{"formula": "hydroxylated α-Al2O3(0001), with 15.3 bridging OH per nm²", "case": "surface O atom (bonded to 2 Al, and to Al of the adsorbate; level with the adsorbate-free surface's top heavy atom) beside the adsorbed product of the step O-H* + AlCl3 → O-AlCl2* + HCl, coverage 0.73 per nm²", "xc": "r²SCAN on r²SCAN+rVV10 geometries", "remark": "the product may have lower forms", "atoms-in-molecules (AIM) charge on O in the ground state [e]": -1.65, "Bader charge on O in the core-hole state, including the charge of the hole [e]": -0.93}
{"formula": "a-InGaZnO4 with OH coverage of 6.9 nm⁻²", "case": "O atom (in CO2; bonded to C, and to 2 Zn of the surface) of reacted CO2 (turned into CHO3 (with OH from the slab, on In and Zn)), adsorbate coverage of 0.86 per nm²", "xc": "r²SCAN on r²SCAN+rVV10 geometries", "remark": "one small patch, and a learned potential made the glass; the surface is metastable, as it has a lower form; other products may be lower", "atoms-in-molecules (AIM) charge on O in the ground state [e]": -1.27, "Bader charge on O in the core-hole state, including the charge of the hole [e]": -0.74, "Bader electrons gained by the adsorbate upon core-hole creation (overestimates the charge transfer)": 0.37}
{"formula": "α-cristobalite SiO2 (101) with silanol number α_OH = 4.9 nm⁻² (single silanols)", "case": "surface O atom (bonded to Si, and to Sn of the adsorbate; 0.4 Å below the adsorbate-free surface's top heavy atom) beside the adsorbed product of the step O-Sn(NMe2)3* + H → O-Sn(NMe2)2(NMeCH2)* + H2 (earlier: Sn(NMe2)4 binds at O-H and loses NMe2 as HNMe2), adsorbate coverage of 0.61 per nm²", "xc": "r²SCAN on r²SCAN+rVV10 geometries", "remark": "the product may have lower forms", "atoms-in-molecules (AIM) charge on O in the ground state [e]": -1.48, "Bader charge on O in the core-hole state, including the charge of the hole [e]": -0.85}
{"formula": "rutile SnO2", "sg": "P42/mnm", "case": "N_{O}-Zn_{Sn} pair, charge +3, atom: O with 1 N at 1.28 Å and 2 Sn at 2.35 to 2.40 Å, 1.3 Å from the defect", "xc": "r²SCAN", "QTAIM atomic charge of O in the ground state [e]": -0.70, "Bader charge difference Δq of O (defective minus pristine crystal) [e]": 0.59}
{"formula": "monoclinic HfO2(001) between TaC(001) electrodes", "case": "O atom (bonded to 4 Hf at 2.07 to 2.36 Å; 5.0 Å into the monoclinic HfO2(001) from the electrode's outer plane) in a stack", "xc": "r²SCAN", "remark": "one small model of the interface", "oxygen net charge from Bader partitioning of the ground-state density [e]": -1.39, "change in the atom's electron count on creating its core hole, for bands within about 1 eV of the Fermi level": 0.00}
{"formula": "TiN(111), with a full layer of O in the places of the next N, and H on one O in three", "case": "surface O atom (bonded to 3 Ti, and to Zr of the adsorbate; 0.1 Å above the adsorbate-free surface's top heavy atom) beside intact adsorbed ZrCl4, coverage 1.08 per nm²", "xc": "r²SCAN on r²SCAN+rVV10 geometries", "remark": "an idealized termination", "atoms-in-molecules (AIM) charge on O in the ground state [e]": -1.34, "Bader charge on O in the core-hole state, including the charge of the hole [e]": -0.85}
{"formula": "0.25 ML O(fcc)/Ir(111)-(2×2)", "case": "surface O atom (bonded to 2 Si of the adsorbate; 1.8 Å above the adsorbate-free surface's top heavy atom) beside reacted Si2Cl6 (split into Cl2Si (on Ir and O), Cl3OSi (with O from the slab, on Ir) and Cl (on Ir)), adsorbate coverage of 0.98 per nm²", "xc": "r²SCAN on r²SCAN+rVV10 geometries", "remark": "other products may be lower", "atoms-in-molecules (AIM) charge on O in the ground state [e]": -1.62, "Bader charge on O in the core-hole state, including the charge of the hole [e]": -0.94}
{"formula": "bare InP(110)", "case": "O atom (bonded to H and C) of intact adsorbed acetic acid, coverage 0.68 per nm²", "xc": "r²SCAN on r²SCAN+rVV10 geometries", "remark": "less sure, as electrons probably drifted into a level that the hole pulls down", "Bader charge on O in the core-hole state, including the charge of the hole [e]": -0.76, "Bader electrons gained by the adsorbate upon core-hole creation (overestimates the charge transfer)": 0.29}
{"formula": "wurtzite ZnO", "case": "Ag_{Zn}-S_{O} pair, net charge +3 e", "xc": "r²SCAN", "Bader atomic charge at a single O site (distance to defect centre: 3.9 Å) [e]": -1.25, "Bader atomic charge at a single Zn site (distance to defect centre: 4.0 Å) [e]": 1.28}
{"formula": "m-HfO2", "case": "As_{Hf}, net charge -1 e", "xc": "r²SCAN", "average Bader charge of 2 O atoms 1.8 Å from the defect center [e]": -1.27, "Bader atomic charge at a single O site (distance to defect centre: 1.9 Å) [e]": -1.27, "average Bader charge of 3 O atoms 2.6 Å from the defect center [e]": -1.30, "Bader atomic charge at a single O site (distance to defect centre: 2.7 Å) [e]": -1.31, "Bader atomic charge at a single Hf site (distance to defect centre: 3.1 Å) [e]": 2.63, "average Bader charge of 2 Hf atoms 3.4 Å from the defect center [e]": 2.65}
{"formula": "HfSiO4", "sg": "I41/amd", "case": "vacancy of Hf, charge -4, atom: O with 1 Si at 1.58 Å and 1 Hf at 2.05 Å, 2.2 Å from the defect", "xc": "r²SCAN", "QTAIM atomic charge of O in the ground state [e]": -1.44, "Bader charge difference Δq of O (defective minus pristine crystal) [e]": 0.04}
{"formula": "cubic In2O3", "case": "Ni_{In}, +1 charge state, on the 6-fold coordinated In site (In–O = 2.18 Å)", "xc": "r²SCAN", "average Bader charge of 6 O atoms 1.9 Å from the defect center [e]": -1.13, "average Bader charge of 6 In atoms 3.3 Å from the defect center [e]": 1.93, "average Bader charge of 3 In atoms 3.8 Å from the defect center [e]": 1.93, "average Bader charge of 2 O atoms 4.1 Å from the defect center [e]": -1.28}
{"formula": "cubic Mo3Si", "sg": "Pm-3n", "case": "O_{i}, another low-energy site, O with 1 Si and 3 Mo neighbors, 1.25 Å from the nearest ideal Si lattice position", "xc": "r²SCAN", "O Bader charge [e]": -1.49, "volume of the O atom's Bader basin [Å³]": 8.6}
{"formula": "rock-salt MgO", "case": "C_{O}, charge +4, atom: O with 1 C at 1.47 Å and 6 Mg at 2.15 to 2.46 Å, 1.5 Å from the defect", "xc": "r²SCAN", "QTAIM atomic charge of O in the ground state [e]": -1.36, "Bader charge difference Δq of O (defective minus pristine crystal) [e]": 0.31}
{"formula": "an extra O atom in amorphous WN", "case": "in one cell, at the most stable site, with nearby atoms W 1.99, W 2.11, W 2.17, W 2.18 Å away", "xc": "r²SCAN", "remark": "a learned potential made the glass", "net Bader charge of the oxygen atom [e]": -1.22, "approximate partial volume of O [Å³]": 9.2, "Δr_max over all host atoms (found for W) [Å]": 0.54}
{"formula": "cubic GaAs", "sg": "F-43m", "case": "As-site O at the (111) ISF, net charge +1 e", "xc": "r²SCAN (VASP)", "Bader charge on O at the site closest to the fault plane [e]": -1.2, "d_min(O–Ga) at the site closest to the fault plane [Å]": 2.018, "off-center displacement of O at the site closest to the fault plane [Å]": 0.54, "QTAIM charge of O at a site remote from the fault [e]": -1.2, "minimum O–Ga distance far from the fault plane [Å]": 2.021, "O off-site displacement (far from the fault plane) [Å]": 0.48}
{"formula": "tetragonal TiSrO3", "case": "V_{Ti}, net charge -4 e", "xc": "r²SCAN", "average Bader charge of 6 O atoms 2.1 Å from the defect center [e]": -1.22, "average Bader charge of 8 Sr atoms 3.2 Å from the defect center [e]": 1.62, "average Bader charge of 6 Ti atoms 3.9 Å from the defect center [e]": 2.24}
{"formula": "MIM structure with a monoclinic HfO2(010) dielectric and TiN(001) electrodes", "case": "O atom (bonded to 3 Hf at 1.99 to 2.15 Å; 2.6 Å from the defect's centre; 4.1 Å into the monoclinic HfO2(010) from the electrode's outer plane) at interstitial N (2.1 Å into the monoclinic HfO2(010) from the electrode's outer plane) in a stack", "xc": "r²SCAN", "remark": "one small model of the interface; the stack has a lower, rebuilt form; includes a wider rearrangement of the stack; atoms move off their sites", "oxygen net charge from Bader partitioning of the ground-state density [e]": -1.32, "change in the atom's electron count on creating its core hole, for bands within about 1 eV of the Fermi level": 0.00}
{"formula": "monoclinic ZrO2", "sg": "P21/c", "case": "Ge on Zr's site, charge 0, atom: O with 3 Zr at 2.06 to 2.12 Å, 2.9 Å from the defect", "xc": "r²SCAN", "QTAIM atomic charge of O in the ground state [e]": -1.30, "Bader charge difference Δq of O (defective minus pristine crystal) [e]": 0.06}
{"formula": "hexagonal GaN", "sg": "P63mc", "case": "substitutional O on the N site at the (10-10) IDB*, net charge +1 e", "xc": "r²SCAN", "Bader charge on O at the site closest to the fault plane [e]": -1.36, "distance between oxygen and its closest atom, for O on the site nearest the fault plane [Å]": 1.994, "QTAIM charge of O at a site remote from the fault [e]": -1.35, "distance between O and its closest neighboring atom, far from the fault [Å]": 2.026}
{"formula": "bare W(110)", "case": "O atom (in OH; bonded to H, and to 2 W of the surface) of reacted MeSO3H (split into CH3O2S (on W) and OH (on W)), coverage 0.88 per nm²", "xc": "r²SCAN on r²SCAN+rVV10 geometries", "remark": "other products may be lower", "atoms-in-molecules (AIM) charge on O in the ground state [e]": -1.27, "Bader charge on O in the core-hole state, including the charge of the hole [e]": -0.89, "Bader electrons gained by the adsorbate upon core-hole creation (overestimates the charge transfer)": 0.54}
{"formula": "Ru(0001)-(2×2) with 0.25 ML of O in hcp sites", "case": "O atom (bonded to S) of intact adsorbed MeSO3H, adsorbate coverage of 0.99 per nm²", "xc": "r²SCAN on r²SCAN+rVV10 geometries", "remark": "at best metastable, as a reacted form is lower", "atoms-in-molecules (AIM) charge on O in the ground state [e]": -1.30, "Bader charge on O in the core-hole state, including the charge of the hole [e]": -0.74, "Bader electrons gained by the adsorbate upon core-hole creation (overestimates the charge transfer)": 0.29}
{"formula": "bare hexagonal La2O3(0001)", "case": "O atom (in C2H3O2; bonded to C, and to 2 La of the surface; one of 2 alike) of reacted acetic acid (split into C2H3O2 (on La) and H (on O)), coverage 0.83 per nm²", "xc": "r²SCAN on r²SCAN+rVV10 geometries", "remark": "other products may be lower; a little less sure, as it converged slowly", "Bader charge on O in the core-hole state, including the charge of the hole [e]": -0.74, "Bader electrons gained by the adsorbate upon core-hole creation (overestimates the charge transfer)": 0.16}
{"formula": "NiAl(110) (clean surface)", "case": "O atom (bonded to Mo, and to Al of the surface) of intact adsorbed MoOCl4, adsorbate coverage of 1.08 per nm²", "xc": "r²SCAN on r²SCAN+rVV10 geometries", "remark": "may be in another magnetic state; at best metastable, as a reacted form is lower", "atoms-in-molecules (AIM) charge on O in the ground state [e]": -1.14, "Bader charge on O in the core-hole state, including the charge of the hole [e]": -0.81, "Bader electrons gained by the adsorbate upon core-hole creation (overestimates the charge transfer)": 0.83}
{"formula": "gaseous formic acid (HCOOH)", "case": "O atom (bonded to H and C), single molecule in vacuum", "xc": "r²SCAN on r²SCAN+rVV10 geometries", "atoms-in-molecules (AIM) charge on O in the ground state [e]": -1.18, "Bader charge on O in the core-hole state, including the charge of the hole [e]": -0.68}
{"formula": "orthorhombic Hf0.5Zr0.5O2 between TiN(111) electrodes with 5.6 more O per nm²", "case": "O atom (bonded to 2 Zr at 2.12 to 2.22 Å, 1 Hf at 2.13 Å and 1 La at 2.39 Å; bonded to the added La; 3.9 Å into the orthorhombic Hf0.5Zr0.5O2 from the electrode's outer plane that the polarization points towards) at La on Hf's site (2.8 Å into the orthorhombic Hf0.5Zr0.5O2 from the electrode's outer plane that the polarization points towards) in a stack", "xc": "r²SCAN", "remark": "one small model of the interface; the oxide has a head-to-head domain wall", "oxygen net charge from Bader partitioning of the ground-state density [e]": -1.38}
{"formula": "monoclinic ZrHfO4", "sg": "Pc", "case": "N_{O}-V_{O} pair, polar orthorhombic, plane-by-plane Hf/Zr (001) stacking, charge q = +1, at the O position with 2 bonds to Hf (d = 2.04–2.13 Å) and 1 to Zr (d = 2.17 Å) and that with 2 bonds to Hf (d = 2.13–2.25 Å) and 2 to Zr (d = 2.13–2.26 Å)", "xc": "r²SCAN", "Bader atomic charge at a single O site (distance to defect centre: 2.9 Å) [e]": -1.34, "average Bader charge of 2 O atoms 3.2 Å from the defect center [e]": -1.33, "Bader atomic charge at a single Zr site (distance to defect centre: 3.2 Å) [e]": 2.64, "Bader atomic charge at a single O site (distance to defect centre: 3.3 Å) [e]": -1.33, "Bader atomic charge at a single Hf site (distance to defect centre: 3.4 Å) [e]": 2.60, "Bader atomic charge at a single O site (distance to defect centre: 3.6 Å) [e]": -1.37}
{"formula": "dimerized Si(100) (2×1) with a monolayer of Cl, one on each dimer atom", "case": "O atom (in O4Ru; bonded to Ru, and to 2 Si of the surface; O-Ru 2.17 Å, O-surface Si 1.67 to 1.68 Å; one of 2 alike) of reacted RuO4 (split into Ru (on Si) and 4 × O (on Si)), adsorbate coverage of 0.85 per nm²", "xc": "r²SCAN on r²SCAN+rVV10 geometries", "remark": "other products may be lower", "atoms-in-molecules (AIM) charge on O in the ground state [e]": -1.58, "Bader charge on O in the core-hole state, including the charge of the hole [e]": -0.97, "Bader electrons gained by the adsorbate upon core-hole creation (overestimates the charge transfer)": 0.44}
{"formula": "cubic AlAs", "case": "O_{As}, charge -1, atom: O with 3 Al at 1.84 to 1.98 Å, part of the defect", "xc": "r²SCAN", "QTAIM atomic charge of O in the ground state [e]": -1.75}
{"formula": "cubic Y2O3", "sg": "Ia-3", "case": "interstitial H, charge +1", "xc": "r²SCAN", "Bader atomic charge at a single O site (distance to defect centre: 3.9 Å) [e]": -1.47, "Bader atomic charge at a single O site (distance to defect centre: 4.1 Å) [e]": -1.46}
{"formula": "clean NiSi(010) (Pnma setting, b the shortest axis)", "case": "O atom (in C2H3O; bonded to C, and to Si of the surface) of reacted acetic acid (split into C2H3O (on Ni and Si) and OH (on Si)), adsorbate coverage of 0.89 per nm²", "xc": "r²SCAN on r²SCAN+rVV10 geometries", "remark": "the thin slab distorts; the surface is metastable, as it has a lower form; other products may be lower", "atoms-in-molecules (AIM) charge on O in the ground state [e]": -1.38, "Bader charge on O in the core-hole state, including the charge of the hole [e]": -0.85, "Bader electrons gained by the adsorbate upon core-hole creation (overestimates the charge transfer)": 0.68}
{"formula": "monoclinic Ga2O3", "case": "N_{O}-Ga_{i} pair, defect charge 0, O site with CN = 3, host d(O–Ga) = 1.84–1.94 Å", "xc": "r²SCAN", "Bader atomic charge at a single O site (distance to defect centre: 5.9 Å) [e]": -1.31}